* the aqueous cleavage of the Si-Si bond of SiH(OSiH3)(SiH3)-SiH3 (a cluster model of silicon's native oxide) by HF2⁻ with NH4⁺, 3 further explicit waters, etchant at 1 mol/L, its parts already together, associative path: r2SCAN-D4/SMD//B3LYP-D4 (remark: this method missed its lab check) Gibbs energy ΔG of the post-reactive complex relative to the reactants at infinite separation (25 °C) -84.6 kJ/mol
* the aqueous cleavage of the Si-O bond of Si(CH3)(OH)2-OSiH3 (a cluster model of a low-k organosilicate) by H2F3⁻, 3 further explicit waters, etchant at 1 mol/L, associative path: LC-ωPBE-D3(BJ)/SMD//B3LYP-D4 (remark: this method missed its lab check) Gibbs energy ΔG of the post-reactive complex relative to the reactants at infinite separation (25 °C) 17.3 kJ/mol
* H2PO4⁻-mediated Si–N bond scission in the SiCN model cluster Si(CH3)2(NH2)-NHSiH3 in water, explicit solvation by 3 further H2O, 1 mol dm⁻³ etchant, by an associative mechanism: ωB97M-V/C-PCM//B3LYP-D4 (remark: this method missed its lab check) Gibbs energy ΔG of the post-reactive complex relative to the reactants at infinite separation (25 °C) 1.1 kJ/mol
* neutral Si–N hydrolysis of Si(OH)3-NHSi(NH2)3 (Si3N4 cluster model) in water, in neat water with 3 additional explicit waters, associative route: ωB97M-V/SMD//B3LYP-D4 (remark: this method missed its lab check) Gibbs energy ΔG of the post-reactive complex relative to the reactants at infinite separation (25 °C) -20.1 kJ/mol
* aqueous cleavage of the Ge-Ge bond of Ge(OGeH3)3-GeH3 (a cluster model of germanium under its native oxide) by HF, explicit solvation by 3 further H2O, 1 mol dm⁻³ etchant, by an associative mechanism: ωB97M-V/SMD//B3LYP-D4 (remark: this method missed its lab check) Gibbs energy ΔG of the post-reactive complex relative to the reactants at infinite separation (25 °C) 9.6 kJ/mol
* the aqueous cleavage of the Al-O bond of AlF2(H2O)-OAl(OH)2(H2O) (a cluster model of Al2O3) by water, 3 further explicit waters, in pure water, hydrolysis: LC-ωPBE-D3(BJ)/SMD//B3LYP-D4 (remark: this method missed its lab check; includes the metal's uptake of water; the metal may hold too few waters; forms with a further bridge, which can be much lower, were left out) Gibbs energy ΔG of the post-reactive complex relative to the reactants at infinite separation (25 °C) -25.5 kJ/mol
* the aqueous oxidation of the Ge-Si bond of GeH(SiH3)(OH)-SiH3 (a cluster model of SiGe) by H2O2 with F⁻, 3 further explicit waters, etchant at 1 mol/L, its parts already together, multistep oxidation: ωB97M-V/C-PCM//B3LYP-D4 (remark: this method missed its lab check) Gibbs energy ΔG of the post-reactive complex relative to the reactants at infinite separation (25 °C) -429.1 kJ/mol
* HF-mediated Si–O bond scission in the SiO2 model cluster Si(OH)3-OSi(OH)2F in water, explicit solvation by 3 further H2O, 1 mol dm⁻³ etchant, by an associative mechanism: r2SCAN-D4/SMD//B3LYP-D4 (remark: this method missed its lab check) Gibbs energy ΔG of the post-reactive complex relative to the reactants at infinite separation (25 °C) -2.4 kJ/mol
* the aqueous cleavage of the Ge-Si bond of GeH(OH)2-SiH3 (a cluster model of SiGe) by NH2O⁻, 3 further explicit waters, etchant at 1 mol/L, associative path: r2SCAN-D4/SMD//B3LYP-D4 (remark: this method missed its lab check) Gibbs energy ΔG of the post-reactive complex relative to the reactants at infinite separation (25 °C) -22.2 kJ/mol
* Mo–O bond-breaking reaction with two HF in aqueous etching of MoO3, modeled by the MoO2(OH)-OMoO2OH cluster, explicit solvation by 3 extra waters, 1 molar etchant in preassociated form, bond from metal to entering group formed first: LC-ωPBE-D3(BJ)/SMD//B3LYP-D4 (remark: this method missed its lab check; includes the metal's uptake of water; the metal may hold too few waters; forms with a further bridge, which can be much lower, were left out) Gibbs energy ΔG of the post-reactive complex relative to the reactants at infinite separation (25 °C) -10.8 kJ/mol
* HF2⁻-mediated Ga–O bond scission in the Ga2O3 model cluster GaCl2(H2O)-OGa(OH)2(H2O) in water, 3 additional explicit water molecules, 1 M etchant, pathway in which the metal first binds the incoming group: r2SCAN-D4/SMD//B3LYP-D4 (remark: this method missed its lab check; includes the metal's uptake of water; the metal may hold too few waters; forms with a further bridge, which can be much lower, were left out) Gibbs energy ΔG of the post-reactive complex relative to the reactants at infinite separation (25 °C) -28.7 kJ/mol
* HF-mediated Si–Ge bond scission in the SiGe model cluster SiF3-GeH3 in water, explicit solvation by 3 further H2O, 1 mol dm⁻³ etchant, by an associative mechanism: ωB97M-V/C-PCM//B3LYP-D4 (remark: this method missed its lab check) Gibbs energy ΔG of the post-reactive complex relative to the reactants at infinite separation (25 °C) -80.4 kJ/mol
* Si-O hydrolysis of Si(OH)3-OAl(OH)2(H2O) (Al silicate cluster) aided by H3PO4(aq), explicit solvation by 3 further H2O, 1 mol dm⁻³ etchant, by an associative mechanism: PBE0-D3(BJ)/SMD//B3LYP-D4 (remark: this method missed its lab check; includes the metal's uptake of water; the metal may hold too few waters; forms with a further bridge, which can be much lower, were left out) Gibbs energy ΔG of the post-reactive complex relative to the reactants at infinite separation (25 °C) -7.8 kJ/mol
* splitting of the SiF2-Si bond by HF at a (100)-type edge atom of a water-solvated ten-atom silicon cage with dangling bonds saturated by hydrogen, explicit solvation by 3 further H2O, 1 mol dm⁻³ etchant, by an associative mechanism: ωB97M-V/C-PCM//B3LYP-D4 (remark: this method missed its lab check) Gibbs energy ΔG of the post-reactive complex relative to the reactants at infinite separation (25 °C) -73.0 kJ/mol
* aqueous reaction between the HF2⁻ anion and SiF3-CH2CH2SiH3 (a cluster analogue of SiC or SiCO) that breaks the Si–C linkage, explicit solvation by 3 further H2O, 1 mol dm⁻³ etchant, by an associative mechanism: ωB97M-V/SMD//B3LYP-D4 (remark: this method missed its lab check) Gibbs energy ΔG of the post-reactive complex relative to the reactants at infinite separation (25 °C) -99.6 kJ/mol
* Al(OH)2(H2O)-NHAl(OH)2(H2O) + HF2⁻ + NH4⁺ reaction (aqueous, Al-N cleavage, AlN cluster model), explicit solvation by 3 extra waters, 1 molar etchant in preassociated form, bond from metal to entering group formed first: PBE0-D3(BJ)/SMD//B3LYP-D4 (remark: this method missed its lab check; includes the metal's uptake of water; the metal may hold too few waters; forms with a further bridge, which can be much lower, were left out) Gibbs energy ΔG of the post-reactive complex relative to the reactants at infinite separation (25 °C) -113.7 kJ/mol